We ran MACE-MPA-0 (machine-learned potential) on Z-phase CrNTa and found that its V/N is 11 Å3/atom.
We ran TM on hexagonal intermetallic AuZn5 (P-62m) (at a pressure of 10 GPa) (remark: doubtful: the cell isn't fully relaxed) and found that its V/N is 13 Å3/atom.